First-principles data

crystal	symmetry	case	functional	remark	result	experiment
Se	Pm3̄m, #221	-	DFT-r2SCAN	-	lattice parameter along the a axis 2.816 Å; density ρ 5.873 g/cm³; average distance from each atom to its closest neighbor 2.816 Å; shortest interatomic contact 2.816 Å	a = 2.97 Å (α'-Se cubic); Se (phase not stated): density = 4.8 g/cm³ (given as specific gravity)
stannite Cu₂HgGeS₄	-	-	MN12-SX	-	theoretical largest Eg near the Fermi energy 0.972 eV; theoretical electronic gap between occupied and empty levels 0.972 eV	Cu2HgGeS4 (high-temperature orthorhombic, Pmn21): band gap = 1.6 eV
barium hafnium tantalum oxide Ba₂HfTaO₆	Fm3̄m, #225	Cs at the Ba position, 1/8 substitution	DFT-r2SCAN	-	substitutional energy 1.45 eV	-
titanium molybdenum carbide TiMoC	I4₁md, #109	W at the Mo position, 1/10 substitution	MN15-L	-	density of states within about 0.4 eV of the Fermi energy 0.599 states/eV per atom	-
rubidium magnesium cadmium fluoride Rb₂MgCdF₆	Fm3̄m, #225	-	DFT-r2SCAN	doubtful	hole effective mass (harmonic mean over directions) 7.176 m₀	-
Sc₂Si₂O₇	P2₁/c, #14	-	DFT-r2SCAN	-	E_f -3.47 eV atom⁻¹	-
ScAlN2	Pm	neutral Al vacancy (site 1 of 4), 32-atom cell, from the pure elements	OFR2	doubtful: it includes the strain energy of another functional's geometry	energy of formation 8.73 eV	-
YPo	Fm3̄m, #225	(001) face, 12.5 Å thick layer	PET-MAD-S 1.6 (machine-learned potential)	-	specific surface energy -0.03 J m⁻²	-